According to r²SCAN+rVV10, a free-standing TiO2(001) thin film (rutile, P42/mnm, 3 cation layers) (no adsorbates, symmetry imposed) (remark: not checked against measurements; these methods wrongly put other TiO2 phases below rutile; keeps its phase only while its symmetry is held) has a total energy referenced to the bulk rutile structure (space group P42/mnm) of 2112.0 meV per cation.